First-principles data

Q: What does HSE06 hybrid DFT give for the (100) facet of Pb2SnSSe2 [Imm2] (6.3 Å film)?
A: The mean nearest-neighbour (NN) spacing is 2.759 angstrom, the film thickness measured between the outermost atomic centers is 4.293 angstrom and the minimum interatomic distance is 2.552 angstrom.

Task: estimate the HSE06 hybrid DFT result for the (11-20) facet of Pb2SeTe [R3m] (6.5 Å film).
Answer: mean nearest-neighbour (NN) spacing 2.876 angstrom, film thickness measured between the outermost atomic centers 4.457 angstrom and minimum interatomic distance 2.748 angstrom

Task: estimate the r2SCAN meta-GGA result for the (110) facet of MgTaIr2 [P4/mmm] (6.3 Å film).
Answer: mean nearest-neighbour (NN) spacing 2.673 angstrom, film thickness measured between the outermost atomic centers 4.774 angstrom and minimum interatomic distance 2.582 angstrom

Task: estimate the r2SCAN meta-GGA result for the (110) facet of Mg5NiZn4 [P4/mmm] (6.7 Å film).
Answer: mean nearest-neighbour (NN) spacing 2.722 angstrom

Task: estimate the DFT (PBEsol) result for a (100) surface slab of Ba2CdB2O6 (about 8 Å thick, with Pb for the outermost Ba).
Answer: mean nearest-neighbour (NN) spacing 1.699 angstrom, thickness d from the bottommost to the topmost atom 7.923 angstrom and first-neighbor distance from a substitutional site to the film's host atoms 2.554 angstrom

Task: estimate the HSE06 hybrid DFT result for the (100) facet of BeZnSn2As4 [I-4] (5.7 Å film).
Answer: mean nearest-neighbour (NN) spacing 2.390 angstrom, film thickness measured between the outermost atomic centers 5.178 angstrom and minimum interatomic distance 2.198 angstrom

Q: What does DFT (PBEsol) give for a (100) surface slab of Ta3Mo (about 9 Å thick ({110} on the underlying cubic axes), with V for the outermost Mo)?
A: The mean nearest-neighbour (NN) spacing is 2.674 angstrom, the thickness d from the bottommost to the topmost atom is 6.641 angstrom and the first-neighbor distance from a substitutional site to the film's host atoms is 2.624 angstrom.

Task: estimate the r2SCAN+D3(BJ) result for an isolated sheet of Pt4S2Se3Te3 [Cm] (1 layer).
Answer: mean nearest-neighbour (NN) spacing 2.507 angstrom, thickness d from the bottommost to the topmost atom 8.271 angstrom, unit cell dimension a 3.768 angstrom and unit-cell parameter b 6.512 angstrom

Task: estimate the r2SCAN meta-GGA result for the (001) surface of Pd2NiTe4 [C2/m] (11.6 Å film).
Answer: mean nearest-neighbour (NN) spacing 2.609 angstrom, film thickness measured between the outermost atomic centers 10.77 angstrom and minimum interatomic distance 2.538 angstrom

Q: What does r2SCAN meta-GGA give for the (11-20) facet of SrPdSb [P6_3/mmc] (6.7 Å film)?
A: The mean nearest-neighbour (NN) spacing is 2.832 angstrom, the film thickness measured between the outermost atomic centers is 4.682 angstrom and the minimum interatomic distance is 2.547 angstrom.

Task: estimate the r2SCAN meta-GGA result for the (100) surface of ScGeTe [P4/nmm] (13.4 Å film).
Answer: mean nearest-neighbour (NN) spacing 2.804 angstrom, film thickness measured between the outermost atomic centers 12.28 angstrom and minimum interatomic distance 2.534 angstrom

Q: What does HSE06 hybrid DFT give for the (100) facet of CsCl2 [I4/mmm] (9.4 Å film)?
A: The mean nearest-neighbour (NN) spacing is 2.726 angstrom, the film thickness measured between the outermost atomic centers is 7.126 angstrom and the minimum interatomic distance is 2.051 angstrom.

Q: What does r2SCAN meta-GGA give for the (100) facet of SrPt2GaAl [I-4m2] (6.3 Å film)?
A: The mean nearest-neighbour (NN) spacing is 2.636 angstrom, the film thickness measured between the outermost atomic centers is 4.135 angstrom and the minimum interatomic distance is 2.458 angstrom.

Task: estimate the r2SCAN meta-GGA result for the (010) facet of Au2SnBi2 [P2_1/m] (8.6 Å film).
Answer: mean nearest-neighbour (NN) spacing 2.785 angstrom, film thickness measured between the outermost atomic centers 6.855 angstrom and minimum interatomic distance 2.702 angstrom

Task: estimate the r2SCAN meta-GGA result for the (101) facet of Ba5O4 [I4/m] (9.3 Å film).
Answer: mean nearest-neighbour (NN) spacing 2.525 angstrom, film thickness measured between the outermost atomic centers 8.376 angstrom and minimum interatomic distance 2.494 angstrom

Q: What does r2SCAN meta-GGA give for the (100) surface of YNi2Al2 [I4/mmm] (4.0 Å film)?
A: The mean nearest-neighbour (NN) spacing is 2.420 angstrom, the film thickness measured between the outermost atomic centers is 2.755 angstrom and the minimum interatomic distance is 2.322 angstrom.

Task: estimate the r2SCAN meta-GGA result for the (110) facet of MgSc2Zn [Fm-3m] (9.7 Å film).
Answer: mean nearest-neighbour (NN) spacing 2.895 angstrom, film thickness measured between the outermost atomic centers 8.627 angstrom and minimum interatomic distance 2.760 angstrom

Q: What does r2SCAN meta-GGA give for the (110) facet of In3Se2S2 [C2/m] (3.7 Å film)?
A: The mean nearest-neighbour (NN) spacing is 2.551 angstrom, the film thickness measured between the outermost atomic centers is 2.882 angstrom and the minimum interatomic distance is 2.505 angstrom.

Task: estimate the r2SCAN meta-GGA result for the (100) facet of NbSn2 [I4/mmm] (5.4 Å film).
Answer: mean nearest-neighbour (NN) spacing 2.867 angstrom, film thickness measured between the outermost atomic centers 3.944 angstrom and minimum interatomic distance 2.595 angstrom

Task: estimate the DFT (PBEsol) result for a (11-20) film of BaSrPtSi (about 11 Å thick (on the ordered crystal's own axes), with Ca for the outermost Ba).
Answer: mean nearest-neighbour (NN) spacing 2.730 angstrom, thickness d from the bottommost to the topmost atom 8.656 angstrom and first-neighbor distance from a substitutional site to the film's host atoms 2.924 angstrom

Task: estimate the r2SCAN meta-GGA result for the (010) facet of CrAs2 [Cmc2_1] (11.3 Å film).
Answer: mean nearest-neighbour (NN) spacing 2.440 angstrom, film thickness measured between the outermost atomic centers 10.47 angstrom and minimum interatomic distance 2.402 angstrom

Task: estimate the r2SCAN meta-GGA result for the (100) surface of MgY4In3 [I4/mmm] (7.9 Å film).
Answer: mean nearest-neighbour (NN) spacing 3.209 angstrom, film thickness measured between the outermost atomic centers 5.626 angstrom and minimum interatomic distance 3.131 angstrom

Q: What does DFT (PBEsol) give for a (010) surface slab of VNi2Ge (about 8 Å thick (on the ordered crystal's own axes), with Pt for the outermost Ni)?
A: The mean nearest-neighbour (NN) spacing is 2.398 angstrom, the thickness d from the bottommost to the topmost atom is 6.232 angstrom and the first-neighbor distance from a substitutional site to the film's host atoms is 2.501 angstrom.

Task: estimate the r2SCAN meta-GGA result for the (010) facet of SnGe3Se3Te [Cm] (6.1 Å film).
Answer: mean nearest-neighbour (NN) spacing 2.540 angstrom, film thickness measured between the outermost atomic centers 4.219 angstrom and minimum interatomic distance 2.296 angstrom

Q: What does DFT (PBEsol) give for a (010) surface slab of TaPt2Si3 (about 9 Å thick (on the ordered crystal's own axes), with V for the outermost Ta)?
A: The mean nearest-neighbour (NN) spacing is 2.403 angstrom, the thickness d from the bottommost to the topmost atom is 7.258 angstrom and the first-neighbor distance from a substitutional site to the film's host atoms is 2.394 angstrom.

Task: estimate the DFT (PBEsol) result for a (001) surface slab of CaNiIn2 (about 8 Å thick, with Cd for the outermost In).
Answer: mean nearest-neighbour (NN) spacing 2.689 angstrom, thickness d from the bottommost to the topmost atom 6.625 angstrom and first-neighbor distance from a substitutional site to the film's host atoms 2.642 angstrom

Task: estimate the DFT (PBEsol) result for the (111) surface of L12 Fe3Ni [Pm-3m] (4.0 Å film).
Answer: mean nearest-neighbour (NN) spacing 2.469 angstrom, film thickness measured between the outermost atomic centers 2.132 angstrom and minimum interatomic distance 2.468 angstrom

Q: What does r2SCAN meta-GGA give for the (010) facet of Y6C2N [C2/m] (3.5 Å film)?
A: The mean nearest-neighbour (NN) spacing is 2.215 angstrom, the film thickness measured between the outermost atomic centers is 2.817 angstrom and the minimum interatomic distance is 2.190 angstrom.

Q: What does DFT (PBEsol) give for a (0001) surface slab of Mg2Sc3Pd4 (about 9 Å thick (on the ordered crystal's own axes), with Hf for the outermost Sc)?
A: The mean nearest-neighbour (NN) spacing is 2.674 angstrom, the thickness d from the bottommost to the topmost atom is 7.079 angstrom and the first-neighbor distance from a substitutional site to the film's host atoms is 2.574 angstrom.

Q: What does DFT (PBEsol) give for the (110) facet of CuIn2Sn2 [C2/c] (11.2 Å film)?
A: The mean nearest-neighbour (NN) spacing is 2.636 angstrom, the film thickness measured between the outermost atomic centers is 10.05 angstrom and the minimum interatomic distance is 2.580 angstrom.

Q: What does r2SCAN meta-GGA give for the (100) facet of WPt4Cu3 [I4/mmm] (5.8 Å film)?
A: The mean nearest-neighbour (NN) spacing is 2.617 angstrom, the film thickness measured between the outermost atomic centers is 4.085 angstrom and the minimum interatomic distance is 2.584 angstrom.

Task: estimate the r2SCAN meta-GGA result for the (10-10) facet of Sc2PdGa3 [P6_3/mmc] (13.7 Å film).
Answer: mean nearest-neighbour (NN) spacing 2.725 angstrom, film thickness measured between the outermost atomic centers 12.62 angstrom and minimum interatomic distance 2.498 angstrom